Compound; Symmetry; System; Theory; Result
CrPS₃; C2/m; on the lattice of CrPSe3; rev-vdW-DF2; "mean nearest-neighbour distance 2.290 Å; ⟨d⟩ from the S site to its 3 NNs 2.391 Å"
Y3PbC; Pm-3m; +1.6% biaxial strain in the (110) plane, other dimensions held; r2SCAN meta-GGA; "mean nearest-neighbour distance 2.677 Å; minimum first-shell distance around Y 2.474 Å; d_max from Y to its first coordination shell 2.493 Å"
ordered CoPSe₀.₇₅S₀.₂₅; R3; on the lattice of Rh4P4Se3S; HSE06 hybrid DFT; "mean nearest-neighbour distance 2.298 Å; ⟨d⟩ from the Co site to its 6 NNs 2.404 Å"
TaNb2MoS8; Pmm2; +1% uniaxial strain along [100], other dimensions held; r2SCAN+D3(BJ); "mean nearest-neighbour distance 2.447 Å; minimum first-shell distance around S 2.425 Å; d_max from S to its first coordination shell 2.478 Å"